Simulation summary

Within r2SCAN+rVV10, a surface O atom (bonded to Ir, and to Mo of the adsorbate; 0.9 Å above the adsorbate-free surface's top heavy atom) beside reacted MoCl5 (split into Cl4Mo (on Ir and O) and Cl (on Ir)) on (2×2) phase of fcc-site O on Ir(111) at 1/4 ML coverage (coverage = 0.98/nm2) (remark: other products may be lower) is found to have an O-Ir bond distance of 2.08 Å and an interatomic distance of the O-Mo bond (substrate to adsorbate) of 1.75 Å.